Calculated properties

Formula & Symmetry & Case & Method & Result \\
\hline
MnRhP & P31m & - & LDA & density of states within about 0.4 eV of the Fermi energy 0.653 states/eV per atom; spin polarization near E$_F$ -27.93 %; largest atomic spin magnetic moment 2.895 μ_B \\
B20 PtAl & P213 & Mg substituting for Al, 12.5% Mg & SCAN+rVV10 & density of states within about 0.4 eV of the Fermi energy 0.317 states/eV per atom \\
AuAg$_{12}$Sn$_6$ & R-3 & neutral interstitial oxygen, 38-atom cell & r²SCAN+rVV10 & density of states within about 0.4 eV of the Fermi energy 0.318 states/eV per atom \\
RhNiAuIn & F-43m & - & HSE06 & density of states within about 0.4 eV of the Fermi energy 0.270 states/eV per atom \\
Sc$_2$NbPt$_9$ & P4/mmm & substitutional nickel on the platinum site (site 2 of 4), 1 in 18 & r2SCAN & density of states within about 0.4 eV of the Fermi energy 0.410 states/eV per atom \\
HfNiAuAl & P-3m1 & - & optB88-vdW & density of states within about 0.4 eV of the Fermi energy 0.470 states/eV per atom \\
Ti$_3$Cu$_4$ & I4/mmm & substitutional bismuth on the titanium site (10-fold site), 1 in 15 & r2SCAN & density of states within about 0.4 eV of the Fermi energy 0.427 states/eV per atom; net spin magnetisation per cell 0.000 μ_B; largest atomic spin magnetic moment 0.000 μ_B \\
Ca2Ni3CuSi2 & P3m1 & - & PBEsol & density of states within about 0.4 eV of the Fermi energy 0.510 states/eV per atom \\
WPt$_8$ & I4/mmm & substitutional palladium on the platinum site (next to 10 Pt and 2 W), 1 in 24 & HSE06 & density of states within about 0.4 eV of the Fermi energy 0.614 states/eV per atom \\
Ni5SnSe2 & Fmmm & - & vdW-DF-cx & density of states within about 0.4 eV of the Fermi energy 0.621 states/eV per atom \\
YNi$_2$Zn & Pmma & - & PBEsol & density of states within about 0.4 eV of the Fermi energy 0.701 states/eV per atom; VRH shear modulus G 50.29 GPa; polycrystalline Young's modulus (Hill) 130.0 GPa; Poisson's ratio from the Hill-averaged bulk and shear moduli 0.292 \\
In$_6$As$_5$Sb & P-1 & substitutional germanium on the arsenic site (site 2 of 3), 1 in 10 & HSE06 & density of states within about 0.4 eV of the Fermi energy 0.425 states/eV per atom \\
AuCuSn$_2$ & P-1 & substitutional gallium on the tin site (site 3 of 3), 1 in 12 & PBEsol & density of states within about 0.4 eV of the Fermi energy 0.344 states/eV per atom \\
LaYRu$_2$Pb$_2$Si$_2$ & P-1 & - & vdW-DF-cx & density of states within about 0.4 eV of the Fermi energy 0.427 states/eV per atom \\
NbMo$_3$S$_7$Se & Pm & substitutional chromium on the molybdenum site (next to 6 S), 1 in 6 & HSE06+D3(BJ) & density of states within about 0.4 eV of the Fermi energy 0.129 states/eV per atom; spin polarization near E$_F$ -29.18 %; net spin magnetisation per cell 1.489 μ_B; largest atomic spin magnetic moment 2.427 μ_B \\
Ti$_2$Ir$_2$Co$_2$ZnGa & P-4m2 & substitutional hafnium on the titanium site (site 2 of 2), 1 in 8 & PBEsol & density of states within about 0.4 eV of the Fermi energy 0.465 states/eV per atom; spin polarization near E$_F$ 36.78 %; net spin magnetisation per cell 4.105 μ_B; largest atomic spin magnetic moment 0.575 μ_B \\